Calculated properties

Si: silicon with 1 B and 2 Sb added, and 2 Si removed, structure 87efaa was studied in PBEsol, where its energy change from the start equals -0.25 eV.